First-principles data

| compound | space group | system | method | ionization potential [eV] |
|---|---|---|---|---|
| BaP$_{2}$ | P2$_{1}$/c, no. 14 | (10-1)-oriented surface, Ba-terminated, with P beneath, from the bulk band edges | HSE | 3.99 |